Calculated properties

an intermediate of the gas-phase ligand exchange MoOCl3 + AlH(CH3)2 → MoH(O)Cl2 + Al(CH3)2Cl, doublet, with both the old and the new bonds by ωB97X-D3(BJ) => entropy relative to the separated reactants at 298 K and 1 bar -186.4 J/(mol K), molybdenum–aluminum interatomic distance for the additional bond joining the reactants 2.97 Å, MBO(Mo–Al) for the additional bond between reactants 1 and 2 0.23, Hirshfeld charge of the first reactant fragment -0.05 e, sum of atomic spin populations over the first reactant 0.98